{"compound": "wurtzite gallium mononitride", "system": "Cd replacing Ga (CdGa), most stable geometry for each charge state", "method": "HSE06 hybrid DFT", "remark": "not checked against measurements", "defect relaxation volume for q = 0 [Å3]": 8.7, "slope of the defect formation energy versus biaxial strain in the (001) plane (tensile positive) for charge state 0 [meV/%]": -142, "dE_f/dε for uniaxial stress ∥ [100] (ε > 0 in tension, q = 0, min. over orientations) [meV/%]": -77, "strain sensitivity of the defect formation energy under [100] uniaxial tensile stress, signed maximum over orientations (q = 0) [meV/%]": -34}
{"compound": "indium gallium zinc oxide (InGaZnO4)", "space_group": "P2/m, no. 10", "system": "Li in an interstitial position (Li_i), no cation disorder, lowest-energy geometry found on the diffusion pathway", "method": "HSE06 hybrid DFT", "remark": "a rival form or path lies close; not checked against measurements", "relaxation volume in charge state +1 with the Fermi level at the valence band maximum [Å3]": 6.2, "relaxation volume in charge state +1 with the Fermi level at the conduction band minimum [Å3]": 9.9}
{"compound": "HfSiO4", "space_group": "I41/amd", "system": "interstitial H, in its lowest form at each charge", "method": "DD-r2SCAN", "remark": "not checked against measurements", "relaxation volume in charge state -1 with the Fermi level at the valence band maximum [Å3]": 2.7, "relaxation volume in charge state -1 with the Fermi level at the conduction band minimum [Å3]": -1.2, "strain derivative of the defect formation energy, dE_f/dε, for biaxial tension in the (001) plane, q = -1, EF at the VBM [meV/%]": 24, "rate of change of the formation energy with uniaxial-stress tensile strain along [100], q = -1, Fermi energy at the valence band edge, lowest value over orientations [meV/%]": -13, "max. dE_f/dε over orientations (uniaxial stress ∥ [100], tensile ε > 0, q = -1, EF = E_VBM) [meV/%]": 36}
{"compound": "WC-type tantalum(III) nitride", "system": "N-site vacancy (VN)", "method": "RPBE", "remark": "not checked against measurements", "relaxation volume [Å3]": -0.2, "dE_f/dε for biaxial strain in the (001) plane, tension positive [meV/%]": 36, "strain coefficient of the formation energy for uniaxial stress along [100], tension positive [meV/%]": 13}
{"compound": "alpha-quartz silicon(IV) oxide", "space_group": "P3_221, no. 154", "system": "C replacing Si (CSi), most stable geometry for each charge state", "method": "r2SCAN meta-GGA", "remark": "not checked against measurements", "defect relaxation volume for q = 0 [Å3]": -28.1, "slope of the defect formation energy versus biaxial strain in the (001) plane (tensile positive) for charge state 0 [meV/%]": 111, "dE_f/dε for uniaxial stress ∥ [100] (ε > 0 in tension, q = 0, min. over orientations) [meV/%]": 12, "strain sensitivity of the defect formation energy under [100] uniaxial tensile stress, signed maximum over orientations (q = 0) [meV/%]": 63}
{"compound": "diamond cubic Si", "space_group": "Fd-3m", "system": "Bi on Si's site next to interstitial H, in its lowest form at each charge", "method": "HSE06 hybrid DFT", "defect relaxation volume for q = 0 [Å3]": 16.5, "slope of the defect formation energy versus biaxial strain in the (001) plane (tensile positive) for charge state 0 [meV/%]": -127, "dE_f/dε for uniaxial stress ∥ [110] (ε > 0 in tension, q = 0, min. over orientations) [meV/%]": -67, "strain sensitivity of the defect formation energy under [110] uniaxial tensile stress, signed maximum over orientations (q = 0) [meV/%]": -52}
{"compound": "4H-SiC", "space_group": "P63mc", "system": "interstitial Mn, in the lowest form on its migration path", "method": "r2SCAN meta-GGA", "remark": "not checked against measurements", "relaxation volume in charge state +2 with the Fermi level at the valence band maximum [Å3]": 12.5, "relaxation volume in charge state +2 with the Fermi level at the conduction band minimum [Å3]": 13.3}
{"compound": "bixbyite In2O3", "space_group": "Ia-3", "system": "C on O's site next to F on O's site, in its lowest form at each charge", "method": "HSE06 hybrid DFT", "remark": "not checked against measurements", "relaxation volume in charge state +1 with the Fermi level at the valence band maximum [Å3]": 7.5, "relaxation volume in charge state +1 with the Fermi level at the conduction band minimum [Å3]": 13.5, "biaxial strain coefficient of the defect formation energy ((001) plane, tensile positive), lowest value over all orientations, charge state +1, Fermi energy at the valence-band edge [meV/%]": -186, "upper bound over defect orientations of the formation energy change per unit tensile biaxial strain in the (001) plane, charge +1, Fermi level at VBM [meV/%]": 88, "rate of change of the formation energy with uniaxial-stress tensile strain along [110], q = +1, Fermi energy at the valence band edge, lowest value over orientations [meV/%]": -124, "max. dE_f/dε over orientations (uniaxial stress ∥ [110], tensile ε > 0, q = +1, EF = E_VBM) [meV/%]": 61}